Nb5Te4 in I4/m by r²SCAN+rVV10 -> density of states within about 0.2 eV of the Fermi level 0.569 states/eV per atom
Mn2Ge in P63/mmc, uniaxially strained by -2% along [0001] by r2SCAN -> density of states within about 0.2 eV of the Fermi level 0.633 states/eV per atom, spin polarisation near the Fermi level -17.38 %, largest spin moment on one atom 2.875 μB
TiMoFe2As4 in Pm, using the CrMoFe2As4 cell parameters by r2SCAN -> density of states within about 0.2 eV of the Fermi level 0.411 states/eV per atom, spin polarisation near the Fermi level -0.13 %, largest spin moment on one atom 2.735 μB
Hf2SnS4Te2 in P3m1, (0001) biaxial strain, ε = -2.4% by revTPSS -> density of states within about 0.2 eV of the Fermi level 0.293 states/eV per atom
AlB2-type niobium diboride, shear strain of +4.5% between the [11-20] and [0001] directions by LAK -> density of states within about 0.2 eV of the Fermi level 0.351 states/eV per atom, mean Fermi velocity 8.047 10⁵ m/s, energy relative to the unstrained cell 12.86 meV/atom, shear stress 9.370 GPa
InRhCo2C in P4/mmm by rSCAN (remark: doubtful: a missing or small moment may come from starting with too little spin, or none) -> density of states within about 0.2 eV of the Fermi level 0.484 states/eV per atom
AuSnSb in P3m1 by MS0 -> density of states within about 0.2 eV of the Fermi level 0.421 states/eV per atom, mean Fermi velocity 11.30 10⁵ m/s
NbAg2 in P6/mmm, +2.25% shear strain between [0001] and [1-100] by LDA -> density of states within about 0.2 eV of the Fermi level 0.308 states/eV per atom, mean Fermi velocity 5.146 10⁵ m/s, energy relative to the unstrained cell 1.117 meV/atom, shear stress 0.990 GPa
Lu2SnO in P4/nmm, +1.5% uniaxial strain along [110] by PBEsol -> density of states within about 0.2 eV of the Fermi level 0.167 states/eV per atom, energy relative to the unstrained cell 2.633 meV/atom, uniaxial stress, positive in tension 2.899 GPa
IrAg7 in Fm-3m, 6 GPa by r2SCAN -> density of states within about 0.2 eV of the Fermi level 0.363 states/eV per atom
TiV2W in Immm, (100) biaxial strain, ε = -2% by PBEsol -> density of states within about 0.2 eV of the Fermi level 1.375 states/eV per atom, mean Fermi velocity 3.150 10⁵ m/s, energy relative to the unstrained cell 11.80 meV/atom, mean in-plane stress, positive in tension -6.494 GPa
CuSnZn2O4 in Imm2, 4 GPa by LDA -> density of states within about 0.2 eV of the Fermi level 0.385 states/eV per atom
AuAgBr5 in C2/m, +1.6% biaxial strain in (100), no Poisson relaxation by HSE06+D3(BJ) (remark: doubtful: the k-mesh, or the interpolation on it, may be too coarse) -> density of states within about 0.2 eV of the Fermi level 0.074 states/eV per atom
Ti2SiGe3 in C2 by OFR2 -> density of states within about 0.2 eV of the Fermi level 0.353 states/eV per atom
UFeGa in P-62m, uniaxially strained by +0.8% along [0001] by r2SCAN (remark: doubtful) -> density of states within about 0.2 eV of the Fermi level 1.270 states/eV per atom, spin polarisation near the Fermi level 48.75 %, largest spin moment on one atom 2.047 μB
nickel subsulfide (Ni3S2) in Cmcm by PBEsol -> density of states within about 0.2 eV of the Fermi level 0.767 states/eV per atom
ReNi7 in P-6m2 by SCAN -> density of states within about 0.2 eV of the Fermi level 1.300 states/eV per atom
Hf2ZnO in Cmcm by r2SCAN -> density of states within about 0.2 eV of the Fermi level 0.461 states/eV per atom
PtCuGaIn in F-43m by r2SCAN -> density of states within about 0.2 eV of the Fermi level 0.233 states/eV per atom, mean Fermi velocity 11.40 10⁵ m/s
TiNb5NiPt in Pmm2, (100) biaxial strain, ε = +1.5% by MS-PBEl -> density of states within about 0.2 eV of the Fermi level 0.802 states/eV per atom
Ag4Cu3Al in I4/mmm, on the lattice of Pt4Cu3Al by LDA -> density of states within about 0.2 eV of the Fermi level 0.303 states/eV per atom
SnMoSe4 in Cm by rev-vdW-DF2 -> density of states within about 0.2 eV of the Fermi level 0.449 states/eV per atom
TaW2CN2 in P3m1 by LDA -> density of states within about 0.2 eV of the Fermi level 0.333 states/eV per atom
La2LuSn2 in Immm by OFR2 -> density of states within about 0.2 eV of the Fermi level 0.884 states/eV per atom
Fe5Mn3 in I4/mmm by r2SCAN -> density of states within about 0.2 eV of the Fermi level 0.862 states/eV per atom, spin polarisation near the Fermi level -72.10 %, largest spin moment on one atom 3.587 μB
fcc palladium by r2SCAN -> density of states within about 0.2 eV of the Fermi level 2.176 states/eV per atom, mean Fermi velocity 2.918 10⁵ m/s, shear modulus (Hill average) 46.68 GPa, Young's modulus (Hill average) 129.2 GPa, elastic constant C11 216.8 GPa, elastic constant C12 169.4 GPa [expt.: shear modulus = 50 GPa (fcc, 293 K), Young's modulus = 117 GPa (fcc), C11 = 221 GPa (fcc, single crystal), C12 = 176 GPa (fcc, 298 K)]
YCd2 in Cmcm by PBEsol -> density of states within about 0.2 eV of the Fermi level 0.563 states/eV per atom
WC in I41/amd by BEEF-vdW -> density of states within about 0.2 eV of the Fermi level 0.446 states/eV per atom
Ge4SiC3 in R3m by PBEsol -> density of states within about 0.2 eV of the Fermi level 0.287 states/eV per atom
CrCo2PdN in P4/mmm by r2SCAN -> density of states within about 0.2 eV of the Fermi level 0.744 states/eV per atom, spin polarisation near the Fermi level -14.70 %, largest spin moment on one atom 2.779 μB
TiNb2Si2 in P4/mbm by WC -> density of states within about 0.2 eV of the Fermi level 0.291 states/eV per atom
θ-Al2Cu, (100) biaxial strain, ε = +1.2% by BEEF-vdW -> density of states within about 0.2 eV of the Fermi level 0.344 states/eV per atom